Calculated properties

compound  space group  case  theory  remark  result
hafnium iridium germanide Hf2IrGe  P21/m, no. 11  193Ir nuclear gamma resonance (NGR) spectrum  r²SCAN  -  QS(Ir) 0.79 mm/s; Vzz(Ir) 5.11 ×10²¹ V/m²; (Vxx − Vyy)/Vzz at the Ir site 0.00
P42/mnm GeO2(100) on Fm-3m PbSe(100)  -  -  r2SCAN+rVV10 with HSE06 band edges  this method missed its lab check  conduction band lineup (GeO2 measured from PbSe) -0.48 eV
MgZn2TeO6  C2/c, no. 15  Mg vacancy (v_Mg) diffusion, ion charge: 2, path: the easiest that leads in all three directions  r2SCAN on a learned potential's paths  -  migration energy for three-dimensional diffusion on the ion's own sublattice alone 3.71 eV
a-Fe80Co8B12 (at.%)  -  -  r²SCAN  a learned potential made the glass  Young's modulus of elasticity 129.986 GPa
ZrRhIrCu intermetallic  Pmmm, no. 47  -  r²SCAN  -  Vzz(Ir) -14.2 ×10²¹ V/m²; (Vxx − Vyy)/Vzz at the Ir site 0.53; magnitude of the Ir quadrupole coupling constant 281 MHz; maximum iridium nuclear quadrupole resonance (NQR) frequency 147 MHz
copper mercury indium sulfide CuHg2InS4  Pmn21, no. 31  missing Hg atom  HSE  -  (0/-2) level relative to the valence band maximum 0.27 eV; (0/-2) level's depth below the conduction band minimum 0.45 eV
Cu3VTe3S  R3m, no. 160  Pm dopant on a Cu site  r2SCAN with HSE06 band edges  further charges may be stable; 4f levels left out  (+1/0) level relative to the valence band maximum 0.52 eV; (+1/0) level's depth below the conduction band minimum 0.53 eV
molybdenum nickel phosphide MoNiP8  P-31c, no. 163  n-type conduction  r2SCAN + SOC  The undoped crystal's own electrons and holes change the coefficient by 10 μV/K or more up to 10²⁰ per cm³ at 300 K, up to 10²¹ at 600 K and up to 10²¹ at 900 K, and the second set's often at heavier doping and lower temperature too. Those values, of which some even have their sign reversed, hang on the overlap, and on giving electrons and holes the same relaxation time. r2SCAN can close a real gap  Seebeck coefficient at 900 K and a carrier concentration of 1e+18 cm⁻³ 13 μV/K; Seebeck coefficient at 900 K and a carrier concentration of 1e+19 cm⁻³ 12 μV/K; Seebeck coefficient at 900 K and a carrier concentration of 1e+20 cm⁻³ 7 μV/K; Seebeck coefficient at 900 K and a carrier concentration of 1e+21 cm⁻³ -34 μV/K
KCu2(SO4)2(OH)2  C2/m, no. 12  -  r²SCAN  -  spacing between the uppermost valence band and the next one of like spin 0.41 eV; energy distance to the opposite-spin VBM 0.12 eV
lithium aluminum iridium oxide Li4AlIrO6  C2, no. 5  -  r²SCAN  -  magnitude of the Ir quadrupole coupling constant 531 MHz; maximum iridium nuclear quadrupole resonance (NQR) frequency 272 MHz
Cs(NH3)NH2  Pnma  interstitial Cu  HSE  -  (+1/-1) level's depth below the conduction band minimum 0.27 eV
ZnS  P3m1  electrons  r2SCAN + SOC  -  Seebeck coefficient at 600 K and a carrier concentration of 1e+19 cm⁻³ -188 μV/K; Seebeck coefficient at 600 K and a carrier concentration of 1e+20 cm⁻³ -60 μV/K
mawbyite (PbFe2(AsO4)2(OH)2)  -  300 K  r2SCAN+U  -  Γ_4ph as a percentage of Γ_total for heat-carrying phonons 11; tunnelling contribution as a percentage of thermal conductivity 17
BaIn2Te2S2  Cccm  -  r2SCAN+rVV10 and r2SCAN  -  polaron effective mass mp* (holes) 1.5 m_0
palladium ruthenium oxide PdRuO4  Cmmm, no. 65  -  r²SCAN  -  Curie–Weiss θ -190 K
lanthanum yttrium iron silicide LaYFe2Si2  P4mm, no. 99  -  r2SCAN + SOC  -  m_orb(Fe) for M ∥ [110] 0.069 μ_B; m_orb(Fe) for M ∥ [1 −1 0] 0.055 μ_B
W3MoSe8  P-6m2  -  HSE06 + SOC  -  Sa (undoped, 600 K) -93 μV/K; Sa (undoped, 900 K) -1 μV/K; Seebeck coefficient Sc of the undoped material at 600 K -677 μV/K; Seebeck coefficient Sc of the undoped material at 900 K -417 μV/K
In0.25Al0.75N/Al0.3125Ga0.6875N on In0.0625Ga0.9375N(0001)  -  -  HSE06 + SOC  this method failed a lab check: barrier for holes  valence band lineup (In0.25Al0.75N measured from Al0.3125Ga0.6875N) -0.124 eV
ordered Ga0.2Al0.8P  Imm2, no. 44  missing Al atom, 4d site at (0, 0.4, 0)  HSE  further charges may be stable  (+1/-2) level relative to the valence band maximum 1.32 eV; (+1/-2) level's depth below the conduction band minimum 0.95 eV; (-2/-3) level's depth below the conduction band minimum 0.53 eV
ScIr2Si  Cmcm  193Ir Mössbauer spectrum  r²SCAN  -  QS(Ir) 2.31 mm/s; Vzz(Ir) 13.9 ×10²¹ V/m²; (Vxx − Vyy)/Vzz at the Ir site 0.70
monolayer PbI2 stacked on monolayer In2Se3-down  -  -  r2SCAN+rVV10  -  interfacial dipole step ΔV -0.041 eV
LaNbO4  I41/a  O vacancy  HSE  -  (-1/-2) level's depth below the conduction band minimum 0.52 eV
cobalt iron oxide Co2FeO4  P4122, no. 91  -  r2SCAN+U  -  average partial charge on cobalt by Bader partitioning 1.44 e; average partial charge on iron by Bader partitioning 1.91 e; average partial charge on oxygen by Bader partitioning -1.20 e
YScSi2O7  C2, no. 5  -  r²SCAN  -  square root of the a-axis mean-square displacement of Si at 298 K 0.059 Å; r.m.s. amplitude of vibration of silicon parallel to the b axis at 298 K 0.065 Å; square root of the c-axis mean-square displacement (MSD) of Si at 298 K 0.060 Å; square root of the a-axis mean-square displacement of O at 298 K 0.079 Å; r.m.s. amplitude of vibration of oxygen parallel to the b axis at 298 K 0.086 Å; square root of the c-axis mean-square displacement (MSD) of O at 298 K 0.086 Å
OsBr3Cl  Cc, no. 9  -  r2SCAN+rVV10  -  Vzz(Os) 23.9 ×10²¹ V/m²; (Vxx − Vyy)/Vzz at the Os site 0.55; magnitude of the Os quadrupole coupling constant 498 MHz; maximum osmium nuclear quadrupole resonance (NQR) frequency 261 MHz
Pt(NO3)2  P21/c, no. 14  300 K  r2SCAN+rVV10  -  lattice heat conductivity 4.1 W/mK; lattice thermal conductivity without isotope scattering 4.1 W/mK; lattice thermal conductivity at a grain size of 100 nm 3.0 W/mK; lattice contribution to the thermal diffusivity 2.0 mm²/s; Cv-weighted anharmonic phonon linewidth as % of frequency 1.5
rhombohedral GeTe (11-20) with an InGaAs2 (100) [zincblende (110)] overlayer  -  -  r2SCAN+rVV10 with HSE06 band edges  this method missed its lab check  valence band lineup (InGaAs2 measured from GeTe) -0.68 eV
orthorhombic perovskite ScAlO3  -  Sc interstitial  HSE  further charges may be stable  (+3/+2) level relative to the valence band maximum 4.70 eV; (+3/+2) level's depth below the conduction band minimum 1.87 eV; (+2/+1) level relative to the valence band maximum 5.39 eV; (+2/+1) level's depth below the conduction band minimum 1.18 eV
rhombohedral GeTe  -  -  r2SCAN+rVV10  -  C33 40.3 GPa; C44 34.5 GPa; C66 40.8 GPa
Pb0.933Sn0.067Se  Fm-3m  random alloy  HSE  -  calculated band-gap energy 0.61 eV
barium strontium tantalum oxide BaSrTa2O7  Immm, no. 71  -  r²SCAN  -  electron polaron effective mass 1.3 m_0
Cd2SnSiAs4  I-42m  holes  HSE06 + SOC  -  Seebeck coefficient at 600 K and a carrier concentration of 1e+18 cm⁻³ -60 μV/K; Seebeck coefficient at 600 K and a carrier concentration of 1e+19 cm⁻³ 253 μV/K; Seebeck coefficient at 600 K and a carrier concentration of 1e+20 cm⁻³ 213 μV/K; Seebeck coefficient at 600 K and a carrier concentration of 1e+21 cm⁻³ 94 μV/K